gas-phase dissociative ionization e⁻ + GaPhCl2 → GaPhCl + Cl⁺ + 2 e⁻ by B2GP-PLYP-D3(BJ)//ωB97X-D3(BJ) (remark: not checked against measurements) → thermochemical threshold E_th(0 K) 17.29 eV
dissociative electron attachment to gas-phase ReF yielding F⁻ and Re by ωB97M-V//ωB97X-D3(BJ) (remark: not checked against measurements; includes a large, rough spin-orbit shift; a ground state's spin is unsure) → thermochemical threshold E_th(0 K) 1.15 eV
dissociative ionization of gas-phase MoO2F by electron impact to give MoOF⁺ + O + 2e⁻ by CCSD(T)//ωB97X-D3(BJ) (remark: not checked against measurements; some of this molecule's thresholds have a large triples correction) → thermochemical threshold E_th(0 K) 14.87 eV
gas-phase dissociative electron attachment e⁻ + HfCpBr3 → HfCpBr2⁻ + Br by ωB97M-V//ωB97X-D3(BJ) (remark: not checked against measurements; a ground state's spin is unsure) → thermochemical threshold E_th(0 K) 3.44 eV